First-principles data

Neutral V<sub>Hf</sub> in Hf<sub>4</sub>GeSi (I422) (24-atom cell) was studied in vdW-DF-C09, where its density of states within about 0.4 eV of the Fermi level equals 0.689 states/eV per atom.
Ca<sub>Sr</sub> (site 1 of 2) in Sr-Cu compound Sr<sub>2</sub>Cu (Pnma) (1 in 16) was studied in DFT-PBEsol, where its density of states within about 0.4 eV of the Fermi level equals 0.832 states/eV per atom.
La substituting for Ca in CaC6 (R-3m) (1 in 8) was studied in vdW-DF2, where its density of states within about 0.4 eV of the Fermi level equals 0.214 states/eV per atom.
Within r2SCAN+rVV10, neutral La<sub>i</sub> in La-Ni-Cu compound LaNi<sub>4</sub>Cu (P-6m2) (36-atom cell) is found to have a density of states within about 0.4 eV of the Fermi level of 0.783 states/eV per atom, a spin polarisation near the Fermi level of -27.37 %, a net spin moment of the cell of 3.635 μB and a largest spin moment on one atom of 0.281 μB.
Within DFT-HSE06, neutral V<sub>Zn</sub> (site 1 of 4) in Ir-Co-Zn compound IrCoZn<sub>6</sub> (Pmm2) (32-atom cell) is found to have a density of states within about 0.4 eV of the Fermi level of 0.310 states/eV per atom.
Within rev-vdW-DF2, neutral V<sub>Sr</sub> in Sr-Ag-In-Ga compound Sr<sub>2</sub>Ag<sub>3</sub>InGa<sub>4</sub> (P-4m2) (30-atom cell) is found to have a density of states within about 0.4 eV of the Fermi level of 0.486 states/eV per atom.
the Ta-Pd compound Ta<sub>8</sub>Pd (I4/mmm) was studied in DFT-PBEsol, where its density of states within about 0.4 eV of the Fermi level equals 0.846 states/eV per atom.
A neutral Ni vacancy (site 1 of 4) in Zr2CoNi9 (P4/mmm) (48-atom cell) was studied in BEEF-vdW, where its density of states within about 0.4 eV of the Fermi level equals 0.761 states/eV per atom, its spin polarisation near the Fermi level equals -57.73 %, its net spin moment of the cell equals 15.36 μB and its largest spin moment on one atom equals 1.984 μB.
A neutral H interstitial in SrLa2Ag2Al7 (C2/m) (36-atom cell) was studied in DFT-PBEsol, where its density of states within about 0.4 eV of the Fermi level equals 0.419 states/eV per atom.
Within TASK, neutral V<sub>C</sub> (site 2 of 2) in W<sub>4</sub>C<sub>3</sub> (tungsten carbide) (I4/mmm) (35-atom cell) is found to have a density of states within about 0.4 eV of the Fermi level of 0.380 states/eV per atom.
Within optB86b-vdW, L12 Ni<sub>3</sub>In is found to have a density of states within about 0.4 eV of the Fermi level of 1.120 states/eV per atom and a largest spin moment on one atom of 0.248 μB.
P substituting for C in Hf3Zr2CN4 (I4mm) (1 in 5) was studied in SOGGA11, where its density of states within about 0.4 eV of the Fermi level equals 0.277 states/eV per atom.